At the DD-RSH-CAM level, a vacant Cd site (Va_Cd) in Cu2CdGeSe3S (No. 8) shows a (0/−) defect level above the top of the valence band of 0.04 eV, a (0/−) defect level below the bottom of the conduction band of 1.35 eV, a (−/2−) defect level above the top of the valence band of 0.17 eV and a (−/2−) defect level below the bottom of the conduction band of 1.22 eV.
At the r2SCAN with HSE06 band edges level, a substitutional B impurity at the Hf site (B_Hf) in monoclinic hafnium oxide (No. 14) shows an unpaired-spin count for q = +3 of 0.00, an unpaired-spin count for q = 0 of 1 and an unpaired-spin count for q = -1 of 0.00.
According to r2SCAN with HSE06 band edges, Nb on Zr's site in Pb2ZrTiO6 (P4mm) (remark: further charges may be stable) has an emission linewidth at 300 K for hole capture by the 0 charge state of 0.57 eV.
At the r²SCAN level, TbCo2B2(001) surface (No. 139) (terminated by half a plane of Tb, with B beneath) shows a specific surface energy of 2.08 J/m².